Simulation summary

| Crystal | Symmetry | Functional | Remark | Fe3Co2Ni–Fe3Co2Pd mixing energy (Cmmm endmembers as reference) [meV atom⁻¹] |
|---|---|---|---|---|
| Fe6Co4NiPd | C2/m | PET-OMat-S (machine-learned potential) | doubtful: the cell and its end members may not have kept one structure | 10.57 |